r²SCAN+rVV10 gives missing O atom near the interface of a SiO2 film on GaN(1-100) (0.7 Å into the amorphous SiO2 from interface 1, total charge 0, reaction: the O vacancy + H2 → 2 H on its cations) (remark: one path at one site in one model; an end point may not be fully relaxed; more than one step, with one saddle converged; not checked against measurements) an energy of the transition state relative to the neutral site alone and H2 in the gas of 1.86 eV.